DFT results

compound  symmetry  case  functional  remark  energy of formation [eV]
Al3 Ge2 Sc3 Zn1  P31m, no. 157  neutral Al self-interstitial (Al$_{\mathrm{i}}$), 27-atom cell, from the pure elements  r²SCAN  -  3.80
Li1 Mn2 Se6 Zr1  P$\bar{3}$m1, no. 164  neutral Zr self-interstitial (Zr$_{\mathrm{i}}$), 30-atom cell, from the pure elements  PET-OMat-S (machine-learned potential)  doubtful: it includes the strain energy of another functional's geometry  -2.16
Ag1 Ca2 Zn5  P2$_1$/m, no. 11  neutral Ag self-interstitial (Ag$_{\mathrm{i}}$), 32-atom cell, from the pure elements  PET-OMAD-S (machine-learned potential)  -  0.14
S7 Se1 Sn3 Ti1  R3m, no. 160  neutral S vacancy (V$_{\mathrm{S}}$) (site 2 of 3), 24-atom cell, from the pure elements  MS2  doubtful: it includes the strain energy of another functional's geometry  1.51
willemite-II silicon nitride  -  neutral N vacancy (V$_{\mathrm{N}}$), 28-atom cell, N-rich  WC  doubtful: it includes the strain energy of another functional's geometry  5.44
LiCO2  P21/c  neutral O vacancy (site 2 of 2), 32-atom cell, from the pure elements  MACE-MPA-0 (machine-learned potential)  -  4.73
SrRh2Zn2  I4/mmm  neutral Zn-on-Rh antisite (4-fold site), 30-atom cell, from the pure elements  PET-MAD-S 1.6 (machine-learned potential)  -  -0.28
Cu8 Mg3 Y1  Cm, no. 8  neutral Mg-on-Cu antisite defect (Mg$_{\mathrm{Cu}}$) (site 4 of 4), 36-atom cell, from the pure elements  PBEsol  -  0.53
As3 B1 In2  P3m1, no. 156  neutral As vacancy (V$_{\mathrm{As}}$) (site 5 of 6), 48-atom cell, from the pure elements  r²SCAN  -  1.98
C3 N4 Ti8  C2/m, no. 12  neutral N vacancy (V$_{\mathrm{N}}$) (site 2 of 3), 30-atom cell, from the pure elements  r²SCAN  -  5.13
Nb1 Pd2 Pt5  I4/mmm, no. 139  neutral Nb-on-Pd antisite defect (Nb$_{\mathrm{Pd}}$), 32-atom cell, from the pure elements  PET-OMat-S (machine-learned potential)  -  -1.96
Ba3 Ga2 In3  P6$_3$/mmc, no. 194  neutral Ga vacancy (V$_{\mathrm{Ga}}$), 32-atom cell, from the pure elements  r²SCAN  -  1.19
YScTe  P4/nmm  neutral Sc vacancy, 24-atom cell, from the pure elements  HSE06  doubtful: it includes the strain energy of another functional's geometry  -0.24
Ga1 In6 Sb7  P1, no. 1  neutral Li interstitial (Li$_{\mathrm{i}}$), 28-atom cell, from the pure elements  PBEsol  doubtful  -0.49
Pt5SSe9  P3m1  neutral Se vacancy (site 1 of 9), 45-atom cell, from the pure elements  optB88-vdW  doubtful: it includes the strain energy of another functional's geometry  1.59
As4 Ga1 In5 P2  P3m1, no. 156  neutral As vacancy (V$_{\mathrm{As}}$) (site 2 of 4), 48-atom cell, from the pure elements  r²SCAN+D3(BJ)-ATM  doubtful: it includes the strain energy of another functional's geometry  2.81
Fe7Ni  R-3m  neutral Fe vacancy (site 2 of 4), 32-atom cell, Fe-rich  PBEsol  -  1.74
As2 Hf1 Mn1  P$\bar{3}$m1, no. 164  neutral C interstitial (C$_{\mathrm{i}}$), 32-atom cell, from the pure elements  PBEsol  -  2.34
Cu4 Ga3 O8 Sc1  P2/m, no. 10  neutral O vacancy (V$_{\mathrm{O}}$) (site 2 of 4), 32-atom cell, from the pure elements  r²SCAN  -  5.05
Br2 Cd1 Cl2 Rb2  I4/mmm, no. 139  neutral Br vacancy (V$_{\mathrm{Br}}$), 35-atom cell, from the pure elements  r²SCAN  -  3.42
Ba1 Ge4 Rh6  P$\bar{6}$m2, no. 187  neutral Rh vacancy (V$_{\mathrm{Rh}}$) (12-fold site), 33-atom cell, from the pure elements  r²SCAN  -  0.92
Co1 Mn1 Pd6  P4/mmm, no. 123  neutral Pd vacancy (V$_{\mathrm{Pd}}$) (next to 4 Co and 8 Pd), 32-atom cell, from the pure elements  HSE06  doubtful: it includes the strain energy of another functional's geometry  1.44
Al1 In1 La14  P4/mmm, no. 123  neutral In self-interstitial (In$_{\mathrm{i}}$), 32-atom cell, from the pure elements  r²SCAN+SOC  doubtful: it includes the strain energy of another functional's geometry  -0.41
LiBeAs  P63mc  neutral Be vacancy, 72-atom cell, from the pure elements  r²SCAN  -  1.24